1T-niobium disulphide, uniaxial strain ∥ [0001]: -1.5%; r²SCAN+rVV10; density of states within about 0.2 eV of the Fermi energy: 0.601 states/eV per atom; avg. Fermi velocity v_F: 4.553 10⁵ m/s
orthorhombic Cr3CP (No. 63); MS-PBEl; density of states within about 0.2 eV of the Fermi energy: 0.724 states/eV per atom; electron spin polarization in an energy window around E_F: 5.19 %; maximum site-projected spin moment: 0.914 Bohr magnetons